Calculations on K2CePuO4 (#10) with r²SCAN+U yield a nearest neighbours (Pu–O) of 2.40 Å, a nearest neighbours (Ce–O) of 2.42 Å and a nearest neighbours (K–O) of 2.83 Å.